Simulation summary

Formula  Space group  System  Functional  Result
ordered Hg₀.₄Cd₀.₄Zn₀.₂Te  C2  temperature: 300  Boltzmann equation in r²SCAN+rVV10  lattice thermal conductivity (κ_xx + κ_yy + κ_zz)/3 at 300 K (r2SCAN, BTE) 0.88 W/(m K); r2SCAN BTE phonon thermal conductivity κ_ph in the direction of poorest heat conduction at 300 K 0.83 W/(m K); anisotropy factor κ_lat(max)/κ_lat(min) at T = 300 K from the BTE with the r2SCAN meta-GGA 1.10; average frequency-normalised phonon linewidth at 300 K (Boltzmann transport, r2SCAN) 4.86 %; relative coherence contribution to the lattice thermal conductivity at 300 K (BTE, r2SCAN) 11.21 %
CuGeAsSe  Pca21  temperature: 300  Boltzmann equation in r²SCAN  lattice thermal conductivity (κ_xx + κ_yy + κ_zz)/3 at 300 K (r2SCAN, BTE) 7.03 W/(m K); r2SCAN BTE phonon thermal conductivity κ_ph in the direction of poorest heat conduction at 300 K 6.33 W/(m K); anisotropy factor κ_lat(max)/κ_lat(min) at T = 300 K from the BTE with the r2SCAN meta-GGA 1.23; mean relative phonon linewidth at 300 K (r2SCAN) 1.6 %; relative coherence contribution to the lattice thermal conductivity at 300 K (BTE, r2SCAN) 2.00 %
CaAl₂Sb₂O₇  R3̄  temperature: 300  Boltzmann equation in r²SCAN  lattice thermal conductivity (κ_xx + κ_yy + κ_zz)/3 at 300 K (r2SCAN, BTE) 6.09 W/(m K); r2SCAN BTE phonon thermal conductivity κ_ph in the direction of poorest heat conduction at 300 K 4.21 W/(m K); anisotropy factor κ_lat(max)/κ_lat(min) at T = 300 K from the BTE with the r2SCAN meta-GGA 1.67; average frequency-normalised phonon linewidth at 300 K (Boltzmann transport, r2SCAN) 1.60 %; relative coherence contribution to the lattice thermal conductivity at 300 K (BTE, r2SCAN) 3.14 %
GaAl₂P₃  P3m1  temperature: 300  Boltzmann equation in r²SCAN+rVV10  lattice thermal conductivity (κ_xx + κ_yy + κ_zz)/3 at 300 K (r2SCAN, BTE) 51.97 W/(m K); minimum over directions of the lattice thermal conductivity (LTC) at 300 K using r²SCAN with a dispersion correction 37.64 W/(m K); κ_L,max/κ_L,min (r2SCAN+vdW, 300 K) 1.57; average frequency-normalised phonon broadening at 300 K from r2SCAN including dispersion interactions 0.4 %; relative coherence contribution to the lattice thermal conductivity at 300 K (BTE, r2SCAN) 0.30 %
Ge2S3  C2  temperature: 300  Boltzmann equation in r²SCAN+D4  lattice thermal conductivity (κ_xx + κ_yy + κ_zz)/3 at 300 K (r2SCAN, BTE) 2.57 W/(m K); r2SCAN BTE phonon thermal conductivity κ_ph in the direction of poorest heat conduction at 300 K 1.08 W/(m K); κ_L,max/κ_L,min (r2SCAN+vdW, 300 K) 3.22; average frequency-normalised phonon broadening at 300 K from r2SCAN including dispersion interactions 1.3 %; relative coherence contribution to the lattice thermal conductivity at 300 K (BTE, r2SCAN) 3.00 %
CdBeSe₂  I4̄2d  temperature: 300  Boltzmann equation in r²SCAN+rVV10  lattice thermal conductivity (κ_xx + κ_yy + κ_zz)/3 at 300 K (r2SCAN, BTE) 7.35 W/(m K); r2SCAN BTE phonon thermal conductivity κ_ph in the direction of poorest heat conduction at 300 K 6.35 W/(m K); anisotropy factor κ_lat(max)/κ_lat(min) at T = 300 K from the BTE with the r2SCAN meta-GGA 1.24; average frequency-normalised phonon broadening at 300 K from r2SCAN including dispersion interactions 0.9 %
MgGa₂SnN₄  Pc  temperature: 300  Boltzmann equation in r²SCAN+rVV10  lattice thermal conductivity (κ_xx + κ_yy + κ_zz)/3 at 300 K (r2SCAN, BTE) 60.22 W/(m K); r2SCAN BTE phonon thermal conductivity κ_ph in the direction of poorest heat conduction at 300 K 56.17 W/(m K); anisotropy factor κ_lat(max)/κ_lat(min) at T = 300 K from the BTE with the r2SCAN meta-GGA 1.13; average frequency-normalised phonon linewidth at 300 K (Boltzmann transport, r2SCAN) 0.37 %; relative coherence contribution to the lattice thermal conductivity at 300 K (BTE, r2SCAN) 0.21 %
Cu₂MgSiSe₂S₂  C2  -  Boltzmann equation in r²SCAN  lattice thermal conductivity (κ_xx + κ_yy + κ_zz)/3 at 300 K (r2SCAN, BTE) 4.50 W/(m K); r2SCAN BTE phonon thermal conductivity κ_ph in the direction of poorest heat conduction at 300 K 4.06 W/(m K); anisotropy factor κ_lat(max)/κ_lat(min) at T = 300 K from the BTE with the r2SCAN meta-GGA 1.21; average frequency-normalised phonon linewidth at 300 K (Boltzmann transport, r2SCAN) 2.85 %; relative coherence contribution to the lattice thermal conductivity at 300 K (BTE, r2SCAN) 2.45 %